| formula | space group | functional | density of states at the Fermi energy [per eV per atom] |
|---|---|---|---|
| Sc8PdAg2 | C2/m | DFT (r2SCAN) | 0.57 |